DFT results

Compound & Space group & Case & Functional & Result \\
\hline
CuY2Si3 & Imm2, no. 44 & - & r2SCAN meta-GGA & lightness (L*) 75; a* value -1; CIE 1976 b* coordinate 0.00; chroma C* 1 \\
MnCuRb2Br6 & I4/mmm, no. 139 & - & r2SCAN+U+rVV10 & Cu 3d partial density of states at the Fermi level per eV per Cu atom 0.18; Mn 3d partial density of states at the Fermi level per eV per Mn atom 0.026; Br 4p partial density of states at the Fermi level per eV per Br atom 0.042 \\
CdCeRbTe3 & Cmcm, no. 63 & - & r2SCAN+rVV10 & VBM-referenced center of mass of the occupied Cd 4d partial DOS -9.00 eV; Te 5s orbital occupancy per atom 1.8; VBM-referenced center of mass of the occupied Te 5s partial DOS -10.77 eV; Te 5p orbital occupancy per atom 4.8; VBM-referenced center of mass of the occupied Te 5p partial DOS -2.16 eV \\
InHf4MgC2 & P-6m2, no. 187 & - & r2SCAN meta-GGA & electronic DOS at the Fermi energy 0.39 per eV per atom \\
NpAsTe & P2_1/m, no. 11 & 237Np Mössbauer spectrum & r2SCAN+rVV10 & δIS (Np, rel. to NpAl2) 19 mm/s \\
In9Zn2Ba & P6/mmm, no. 191 & - & r2SCAN meta-GGA & electronic DOS at the Fermi energy 0.44 per eV per atom \\
CsMn2SbCl8 & R32 & - & r2SCAN+U+rVV10 & net magnetic moment μ 0.00 μB per atom \\
NaTlB2F8 & P-3, no. 147 & - & r2SCAN meta-GGA & Tl 6s orbital occupancy per atom 1.9; VBM-referenced center of mass of the occupied Tl 6s partial DOS -0.91 eV; Tl 6p orbital occupancy per atom 0.3; VBM-referenced center of mass of the occupied Tl 6p partial DOS -2.91 eV; B 2p orbital occupancy per atom 0.8; VBM-referenced center of mass of the occupied B 2p partial DOS -5.17 eV \\
AlGaZnTe4 & I-4, no. 82 & - & r2SCAN shifted to the HSE06 gap + SOC & zero-frequency electronic refractive index 2.85; ion-clamped dielectric constant 8.13; refractive index at a wavelength of 589 nm 3.26; long-wavelength Δn 0.016; double refraction for 589 nm light 0.083; photon energy at which the direct absorption coefficient reaches 1 μm⁻¹ 1.89 eV \\
W6V3Ta2 & C2/m, no. 12 & - & r2SCAN meta-GGA & total spin moment (SOC included) 0.97 μB per formula unit \\
Zr4GeTe4 & C2/m, no. 12 & - & r2SCAN+rVV10 & E_f -1.04 eV per atom \\
AgCu3 & C2/m, no. 12 & - & r2SCAN meta-GGA & Cu 3d orbital occupancy per atom 9.8; centroid of the occupied Cu 3d PDOS (EF = 0) -2.79 eV; Ag 4d orbital occupancy per atom 9.8; centroid of the occupied Ag 4d PDOS (EF = 0) -5.22 eV \\